DFT results

a-InGaZnO4 (low density, 5.53 g/cc), H atom (neighbours Zn at 1.78 Å (which has 4 O), In at 2.15 Å (6 O); nearest O at 2.10 and 2.46 Å) at interstitial H (charge 0; as H on metal; nearest metals Zn at 1.8 Å, In at 2.2 Å, In at 3.0 Å, Zn at 3.1 Å and Zn at 3.3 Å) | LAK on r²SCAN geometries (remark: a learned potential made the glass; the structure isn't a minimum in HSE06; this form is never the stable one in HSE06) | net s spin on the atom (in its PAW sphere) 0.217 electrons
amorphous InGaZnO_x (In/Ga/Zn molar ratio 3/2/1), In atom (neighbours O at 2.04, 2.05, 2.12 and 2.34 Å; nearest metal Ga at 3.15 Å; 2.19 Å from the defect) at an O vacancy (charge +1; the missing O was bonded to 2 In and 2 Ga; nearest metals Ga at 1.8 Å, Ga at 1.9 Å, In at 2.2 Å, In at 2.4 Å and Ga at 3.5 Å) | r2SCAN (remark: a learned potential made the glass; this form is never the stable one in HSE06) | net s spin on the atom (in its PAW sphere) -0.001 electrons | net p spin on the atom (in its PAW sphere) 0.000 electrons | net d spin on the atom (in its PAW sphere) 0.002 electrons
amorphous ternary oxide containing gallium and zinc in a mole ratio of 1 to 2, Ga atom (neighbours O at 1.80, 1.87, 1.88 and 1.88 Å; nearest metal Zn at 2.99 Å; 4.92 Å from the defect) at an O vacancy (charge +1; the missing O was bonded to 3 Ga; nearest metals Ga at 1.6 Å, Ga at 1.9 Å, Ga at 2.4 Å, Zn at 3.5 Å and Zn at 3.7 Å) | r2SCAN (remark: a learned potential made the glass; this form is never the stable one in HSE06) | net s spin on the atom (in its PAW sphere) 0.002 electrons | net p spin on the atom (in its PAW sphere) 0.003 electrons | net d spin on the atom (in its PAW sphere) 0.001 electrons
amorphous In-Ga oxide (In:Ga = 1:1), O atom (neighbours Ga at 1.84 Å (which has 4 O), In at 2.02 Å (3 O), In at 2.25 Å (5 O); 4.25 Å from the defect) at interstitial H (charge 0; as a hydroxyl; nearest metals Ga at 2.4 Å, Ga at 2.6 Å, In at 2.7 Å, In at 2.8 Å and Ga at 2.8 Å) | LAK on r²SCAN geometries (remark: a learned potential made the glass; this form is never the stable one in HSE06) | net s spin on the atom (in its PAW sphere) 0.005 electrons | net p spin on the atom (in its PAW sphere) 0.052 electrons
amorphous ternary oxide containing gallium and zinc in a mole ratio of 1 to 5, O atom (neighbours Zn at 1.95 Å (which has 4 O), Zn at 2.02 Å (3 O), Zn at 2.05 Å (4 O), Zn at 2.08 Å (4 O); 3.32 Å from the defect) at an O vacancy (charge +1; the missing O was bonded to 4 Zn; nearest metals Zn at 1.8 Å, Zn at 2.0 Å, Zn at 2.2 Å, Zn at 2.7 Å and Zn at 3.6 Å) | LAK on r²SCAN geometries (remark: a learned potential made the glass; this form is never the stable one in HSE06) | net s spin on the atom (in its PAW sphere) 0.003 electrons | net p spin on the atom (in its PAW sphere) 0.033 electrons
amorphous ternary oxide containing indium and zinc in a mole ratio of 2 to 1, Zn atom (neighbours O at 1.94, 2.01, 2.02 and 2.07 Å; H at 1.72 Å; nearest metal Zn at 2.99 Å; 1.72 Å from the defect) at interstitial H (charge 0; as H on metal; nearest metals Zn at 1.7 Å, Zn at 2.4 Å, In at 2.8 Å, In at 3.1 Å and Zn at 3.2 Å) | LAK on r²SCAN geometries (remark: a learned potential made the glass; the structure isn't a minimum in HSE06; this form is never the stable one in HSE06) | net s spin on the atom (in its PAW sphere) -0.007 electrons | net p spin on the atom (in its PAW sphere) 0.000 electrons | net d spin on the atom (in its PAW sphere) 0.080 electrons
amorphous InGaZnO_x (In/Ga/Zn molar ratio 1/1/4), O atom (neighbours Zn at 1.89 Å (which has 3 O), Zn at 1.99 Å (4 O), In at 2.22 Å (4 O), In at 2.35 Å (6 O); 2.11 Å from the defect) at an O vacancy holding one H (charge 0; as H on metal; the missing O was bonded to 2 In and 2 Zn; nearest metals In at 1.9 Å, In at 2.2 Å, Zn at 2.3 Å, Zn at 2.5 Å and In at 3.5 Å) | LAK on r²SCAN geometries (remark: a learned potential made the glass; it may ionize in a larger cell; this form is never the stable one in HSE06) | net s spin on the atom (in its PAW sphere) 0.005 electrons | net p spin on the atom (in its PAW sphere) 0.066 electrons
Ga2O3 in the amorphous state, Ga atom (neighbours O at 1.85, 1.86, 1.87 and 1.96 Å; nearest metal Ga at 3.03 Å; 2.27 Å from the defect) at an O vacancy (charge +1; the missing O was bonded to 3 Ga; nearest metals Ga at 1.7 Å, Ga at 2.3 Å, Ga at 3.1 Å, Ga at 3.3 Å and Ga at 3.6 Å) | LAK on r²SCAN geometries (remark: a learned potential made the glass; this form is never the stable one in HSE06) | net s spin on the atom (in its PAW sphere) -0.002 electrons | net p spin on the atom (in its PAW sphere) 0.000 electrons | net d spin on the atom (in its PAW sphere) 0.006 electrons
amorphous InGaZnO_x (In/Ga/Zn molar ratio 1/2/1), O atom (neighbours Zn at 1.99 Å (which has 5 O), In at 2.07 Å (5 O), In at 2.10 Å (6 O); 3.23 Å from the defect) at an O vacancy (charge +1; the missing O was bonded to 1 In and 2 Ga; nearest metals Ga at 1.7 Å, In at 2.0 Å, Ga at 2.4 Å, Zn at 2.7 Å and Ga at 3.6 Å) | HSE06 on r²SCAN geometries (remark: a learned potential made the glass; this form is never the stable one in HSE06) | net s spin on the atom (in its PAW sphere) 0.003 electrons | net p spin on the atom (in its PAW sphere) 0.043 electrons
amorphous ternary oxide containing gallium and zinc in a mole ratio of 2 to 1, O atom (neighbours Ga at 1.82 Å (which has 4 O), Ga at 1.86 Å (3 O), Zn at 2.00 Å (4 O); 2.72 Å from the defect) at an O vacancy (charge +1; the missing O was bonded to 2 Ga and 1 Zn; nearest metals Ga at 1.9 Å, Zn at 2.3 Å, Ga at 2.4 Å, Ga at 2.9 Å and Ga at 3.3 Å) | LAK on r²SCAN geometries (remark: a learned potential made the glass; this form is never the stable one in HSE06) | net s spin on the atom (in its PAW sphere) 0.008 electrons | net p spin on the atom (in its PAW sphere) 0.068 electrons
amorphous InGaZnO_x (In/Ga/Zn molar ratio 1/3/6), Ga atom (neighbours O at 1.80, 1.83, 1.88 and 1.90 Å; nearest metal Zn at 3.11 Å; 4.53 Å from the defect) at an O vacancy (charge +1; the missing O was bonded to 1 Ga and 3 Zn; nearest metals Zn at 1.7 Å, Zn at 2.0 Å, Zn at 2.6 Å, Ga at 2.7 Å and Ga at 3.4 Å) | r2SCAN (remark: a learned potential made the glass; this form is never the stable one in HSE06) | net s spin on the atom (in its PAW sphere) 0.002 electrons | net p spin on the atom (in its PAW sphere) 0.003 electrons | net d spin on the atom (in its PAW sphere) 0.001 electrons
amorphous InGaZnO_x (In/Ga/Zn molar ratio 1/3/2), O atom (neighbours Ga at 1.82 Å (which has 3 O), In at 2.08 Å (5 O), In at 2.14 Å (6 O); 3.2 Å from the defect) at an O vacancy holding one H (charge 0; as H on metal; the missing O was bonded to 1 In, 1 Ga and 1 Zn; nearest metals Zn at 1.8 Å, Ga at 1.8 Å, In at 2.5 Å, Ga at 3.1 Å and Zn at 3.2 Å) | HSE06 on r²SCAN geometries (remark: a learned potential made the glass; this form is never the stable one in HSE06) | net s spin on the atom (in its PAW sphere) 0.006 electrons | net p spin on the atom (in its PAW sphere) 0.043 electrons